{"formula": "CoCrO(PO4)", "sg": "Pnma", "xc": "r2SCAN+U", "formation enthalpy [eV per atom]": -2.22}
{"formula": "Ag3Ni2F7", "sg": "C2/m, no. 12", "xc": "r2SCAN+U", "volume [Å^3/atom]": 14.0}
{"formula": "K2Pb(SO4)2 (potassium lead sulfate)", "sg": "R-3m, no. 166", "observed": "density 4.36 g/cm³ (trigonal, powder, calculated from lattice parameters, X-ray)", "xc": "DFT (PBE)", "ρ_calc [g/cm³]": 4.10, "energy above the lowest-energy combination of other phases [meV/atom]": -5, "cohesive energy (E_coh) [eV per atom]": 4.43}
{"formula": "Hf2NiS", "sg": "P63/mmc, no. 194", "xc": "DFT (r2SCAN)", "theoretical bandgap energy [eV]": 0.00}
{"formula": "Li3Sc6Ag5Si4", "sg": "P-62m, no. 189", "xc": "DFT (r2SCAN)", "volume [Å^3/atom]": 17.9}
{"formula": "PuCm2O5", "sg": "R-3m, no. 166", "xc": "DFT (PBEsol)", "volume [Å^3/atom]": 13.7}
{"formula": "NaPdF3", "sg": "Cmcm, no. 63", "xc": "DFT (PBE)", "ρ_calc [g/cm³]": 3.41, "energy above the lowest-energy combination of other phases [meV/atom]": 34, "cohesive energy (E_coh) [eV per atom]": 3.48}
{"formula": "K2PdI6", "sg": "I4/m, no. 87", "xc": "hybrid DFT (HSE06)", "theoretical bandgap energy [eV]": 0.80}
{"formula": "CeNiCl6", "sg": "R-3, no. 148", "xc": "r2SCAN+U", "shear modulus of elasticity [GPa]": 16.3, "Young's modulus [GPa]": 39}
{"formula": "Na2CuAs", "sg": "P63/mmc, no. 194", "xc": "hybrid DFT (HSE06)", "theoretical E_g (direct) [eV]": 0.13}
{"formula": "rhombohedral iron trifluoride", "observed": "density 3.52 g/cm³ (293 K)", "xc": "hybrid DFT (HSE06)", "theoretical E_g (direct) [eV]": 5.54, "ρ_calc [g/cm³]": 3.36}
{"formula": "ReAlSi", "sg": "Fdd2, no. 43", "xc": "DFT (PBE)", "volume [Å^3/atom]": 13.7}
{"formula": "EuBeGe", "sg": "P63/mmc, no. 194", "xc": "DFT (r2SCAN)", "incompressibility [GPa]": 64}
{"formula": "Cu7PbSn", "sg": "P4/nmm, no. 129", "xc": "DFT (r2SCAN)", "volume [Å^3/atom]": 15.6}
{"formula": "Ba4Ni3O9", "sg": "C2, no. 5", "xc": "r2SCAN+U", "formation enthalpy [eV per atom]": -2.02}
{"formula": "KMn2O3", "sg": "Immm", "xc": "r2SCAN+U", "formation enthalpy [eV per atom]": -1.91}
{"formula": "TlSrI3", "sg": "Cmcm, no. 63", "xc": "DFT (PBE)", "volume [Å^3/atom]": 45.1}
{"formula": "YGeSi", "sg": "Cmcm, no. 63", "xc": "DFT (r2SCAN)", "magnetization M [Bohr magnetons per atom]": 0.00}
{"formula": "UB", "sg": "Amm2, no. 38", "xc": "DFT (r2SCAN)", "largest atom-resolved magnetic moment [Bohr magnetons]": 0.95, "μ_0M_s [T]": 0.10, "Fermi-level spin polarization magnitude [%]": 19, "E(lowest non-FM order) − E(FM) [meV per magnetic atom]": 7}
{"formula": "RbCd2SnP3", "sg": "Ama2", "case": "no spin", "xc": "DFT (r2SCAN)", "ρ_calc [g/cm³]": 4.44, "cohesive energy (E_coh) [eV per atom]": 2.60}
{"formula": "PrAlO3", "sg": "R-3c", "xc": "hybrid DFT (HSE06)", "formation enthalpy [eV per atom]": -3.38}
{"formula": "V4CrC4", "sg": "I4/m, no. 87", "xc": "DFT (r2SCAN)", "shear modulus of elasticity [GPa]": 169, "Young's modulus [GPa]": 404}
{"formula": "Ba4Nb2WO12", "sg": "R3m", "xc": "DFT (r2SCAN)", "shear modulus of elasticity [GPa]": 62, "Young's modulus [GPa]": 158}
{"formula": "ReO(PO4)", "sg": "C2/c, no. 15", "xc": "DFT (r2SCAN)", "ρ_calc [g/cm³]": 5.87, "energy above the lowest-energy combination of other phases [meV/atom]": 22, "cohesive energy (E_coh) [eV per atom]": 5.57}